Computed values

At the DFT-r2SCAN level, a Ga atom (bonded to 4 O at 1.80 to 1.92 Å) in Ga₂O₃ in the amorphous state (non-defective cell, melt-quench realization 5) (remark: such values missed their lab check; a learned potential made the glass) shows a C_Q (e²qQ/h) of ⁷¹Ga of 27.6 MHz and a quadrupolar asymmetry of 0.23.

At the DFT-r2SCAN level, a Ga atom (neighbours O at 1.87, 1.91, 1.92, 1.92 and 2.17 Å; nearest metal Ga at 2.94 Å; 3.84 Å from the defect) at interstitial H (charge +1; as a hydroxyl; nearest metals In at 2.3 Å, In at 2.6 Å, In at 2.7 Å, In at 2.7 Å and Ga at 3.0 Å) in amorphous InGaO_x (In/Ga = 2/1) (remark: such values missed their lab check; a learned potential made the glass) shows a C_Q (e²qQ/h) of ⁷¹Ga of 21.7 MHz and a quadrupolar asymmetry of 0.45.

According to DFT-r2SCAN, a Ga atom (bonded to 4 O; 3.76 Å from the defect) at an O vacancy (charge 0; the missing O was bonded to 1 Ga and 2 Zn; nearest metals Ga at 1.5 Å, Zn at 1.6 Å, Zn at 1.7 Å, Zn at 3.5 Å and Zn at 3.6 Å) in amorphous GaZnO_x (Ga/Zn = 1/1) (remark: such values missed their lab check; a learned potential made the glass) has a C_Q (e²qQ/h) of ⁷¹Ga of 14.6 MHz and a quadrupolar asymmetry of 0.16.

At the HSE06 on r2SCAN geometries level, a Ga atom (bonded to 4 O; 3.86 Å from the defect) at interstitial H (charge -1; as H on metal; nearest metals Zn at 1.7 Å, Zn at 1.7 Å, Ga at 2.6 Å, Ga at 3.0 Å and Zn at 3.6 Å) in amorphous indium gallium zinc oxide with an atomic ratio of In:Ga:Zn = 1:3:2 (remark: such values missed their lab check; a learned potential made the glass; usually not the lowest form at this charge) shows a C_Q (e²qQ/h) of ⁷¹Ga of -21.5 MHz.

According to HSE06 on r2SCAN geometries, a Ga atom (with a share of the trapped electrons; neighbours O at 1.83, 1.87 and 1.89 Å; nearest metal Ga at 2.32 Å; 4.73 Å from the defect) at an O vacancy holding one H (charge -1; as H on metal; the missing O was bonded to 3 Ga; nearest metals Ga at 1.8 Å, Ga at 1.8 Å, Ga at 2.5 Å, Ga at 3.4 Å and Ga at 3.7 Å) in amorphous Ga-Zn oxide (Ga:Zn = 5:1) (remark: such values missed their lab check; a learned potential made the glass; metals trap two of the electrons) has a C_Q (e²qQ/h) of ⁷¹Ga of -25.4 MHz and a quadrupolar asymmetry of 0.10.

According to HSE06 on r2SCAN geometries, a Ga atom (bonded to 4 O; 3.17 Å from the defect) at interstitial H (charge -1; as a hydroxyl; nearest metals Zn at 2.4 Å, Zn at 2.5 Å, Ga at 2.6 Å, Zn at 2.7 Å and Ga at 3.2 Å) in amorphous Ga-Zn oxide (Ga:Zn = 1:2) (remark: such values missed their lab check; a learned potential made the glass; the structure isn't a minimum in HSE06; metals trap two of the electrons, and in HSE06 such forms are almost never as stable as charge +1; includes a lasting rearrangement of the glass) has a C_Q (e²qQ/h) of ⁷¹Ga of 9.6 MHz.

At the LAK on r2SCAN geometries level, a Ga atom (neighbours O at 1.87, 1.91 and 1.93 Å; H at 1.55 Å; nearest metal In at 3.04 Å; 1.55 Å from the defect) at an O vacancy holding one H (charge -1; as H on metal; the missing O was bonded to 2 In and 1 Ga; nearest metals In at 1.6 Å, In at 2.1 Å, Ga at 2.4 Å, Zn at 3.6 Å and In at 3.9 Å) in amorphous In-Ga-Zn oxide (In:Ga:Zn = 10:1:1) (remark: such values missed their lab check; a learned potential made the glass; it may ionize in a larger cell; metals trap two of the electrons, and in HSE06 such forms are almost never as stable as charge +1) shows a C_Q (e²qQ/h) of ⁷¹Ga of 41.2 MHz and a quadrupolar asymmetry of 0.55.

According to LAK on r2SCAN geometries, a Ga atom (bonded to 4 O; 3.64 Å from the defect) at an O vacancy (charge 0; the missing O was bonded to 1 In and 2 Ga; nearest metals In at 1.6 Å, Ga at 1.8 Å, Ga at 2.1 Å, In at 2.9 Å and In at 3.6 Å) in amorphous indium gallium zinc oxide with an atomic ratio of In:Ga:Zn = 2:3:1 (remark: such values missed their lab check; a learned potential made the glass) has a C_Q (e²qQ/h) of ⁷¹Ga of -14.9 MHz.

According to DFT-r2SCAN, a Ga atom (bonded to 4 O at 1.80 to 1.86 Å) in amorphous In-Ga oxide (In:Ga = 1:5) (defect-free, quenched sample 5) (remark: such values missed their lab check; a learned potential made the glass) has a C_Q (e²qQ/h) of ⁷¹Ga of 10.7 MHz and a quadrupolar asymmetry of 0.17.

According to DFT-r2SCAN, a Ga atom (bonded to 5 O; to 4 O without the defect; 3.76 Å from the defect) at an O vacancy holding two H (charge 0; as two H on metals; the missing O was bonded to 2 Ga and 1 Zn; nearest metals Ga at 1.8 Å, Ga at 2.4 Å, Zn at 2.6 Å, Ga at 3.0 Å and Ga at 3.6 Å) in amorphous indium gallium zinc oxide with an atomic ratio of In:Ga:Zn = 1:4:1 (remark: such values missed their lab check; a learned potential made the glass; includes a lasting rearrangement of the glass) has a C_Q (e²qQ/h) of ⁷¹Ga of -8.4 MHz and a quadrupolar asymmetry of 0.39.

According to LAK on r2SCAN geometries, a Ga atom (neighbours O at 1.90, 1.92, 1.93, 1.97 and 2.00 Å; nearest metal Zn at 2.96 Å; 3.78 Å from the defect) at an O vacancy (charge +2; the missing O was bonded to 2 Ga and 1 Zn; nearest metals Zn at 1.7 Å, Ga at 2.2 Å, Ga at 2.6 Å, Ga at 3.1 Å and Zn at 3.1 Å) in amorphous GaZnO_x (Ga/Zn = 2/1) (remark: such values missed their lab check; a learned potential made the glass; includes a lasting rearrangement of the glass) has a C_Q (e²qQ/h) of ⁷¹Ga of 17.3 MHz and a quadrupolar asymmetry of 0.81.

At the DFT-r2SCAN level, a Ga atom (bonded to 4 O; 2.64 Å from the defect) at interstitial H (charge +1; as a hydroxyl; nearest metals Zn at 2.4 Å, Ga at 2.5 Å, Zn at 2.6 Å, Ga at 2.6 Å and Zn at 2.8 Å) in amorphous GaZnO_x (Ga/Zn = 1/5) (remark: such values missed their lab check; a learned potential made the glass; the sign means little, as η is near 1) shows a C_Q (e²qQ/h) of ⁷¹Ga of -4.5 MHz and a quadrupolar asymmetry of 0.90.

According to HSE06 on r2SCAN geometries, a Ga atom (with a share of the trapped electrons; neighbours O at 1.89, 1.93 and 1.95 Å; nearest metal Zn at 2.55 Å; 2.29 Å from the defect) at interstitial H (charge -1; as a hydroxyl; nearest metals Ga at 2.3 Å, Zn at 2.3 Å, Zn at 2.6 Å, Zn at 2.7 Å and Zn at 2.8 Å) in amorphous indium gallium zinc oxide with an atomic ratio of In:Ga:Zn = 1:3:6 (remark: such values missed their lab check; a learned potential made the glass; metals trap two of the electrons, and in HSE06 such forms are almost never as stable as charge +1; the sign means little, as η is near 1) has a C_Q (e²qQ/h) of ⁷¹Ga of -21.1 MHz and a quadrupolar asymmetry of 0.89.

At the HSE06 on r2SCAN geometries level, a Ga atom (bonded to 4 O at 1.84 to 1.91 Å) in amorphous indium gallium zinc oxide with an atomic ratio of In:Ga:Zn = 2:1:3 (non-defective cell, melt-quench realization 6) (remark: such values missed their lab check; a learned potential made the glass) shows a C_Q (e²qQ/h) of ⁷¹Ga of -22.1 MHz.

At the LAK on r2SCAN geometries level, a Ga atom (bonded to 4 O; 2.76 Å from the defect) at an O vacancy (charge +2; the missing O was bonded to 2 Ga; nearest metals Ga at 1.9 Å, Ga at 2.7 Å, Ga at 2.8 Å, In at 2.8 Å and Ga at 3.1 Å) in amorphous InGaO_x (In/Ga = 1/2) (remark: such values missed their lab check; a learned potential made the glass) shows a C_Q (e²qQ/h) of ⁷¹Ga of 25.8 MHz.

According to HSE06 on r2SCAN geometries, a Ga atom (bonded to 5 O at 1.82 to 2.05 Å) in amorphous indium gallium zinc oxide with an atomic ratio of In:Ga:Zn = 3:2:1 (non-defective cell, melt-quench realization 7) (remark: such values missed their lab check; a learned potential made the glass) has a C_Q (e²qQ/h) of ⁷¹Ga of 11.3 MHz.

According to HSE06 on r2SCAN geometries, a Ga atom (bonded to 5 O at 1.88 to 2.04 Å) in amorphous InGaZnO4 (cooled at 3 K/ps) (defect-free, quenched sample 6) (remark: such values missed their lab check; a learned potential made the glass; the sign means little, as η is near 1) has a C_Q (e²qQ/h) of ⁷¹Ga of 13.5 MHz.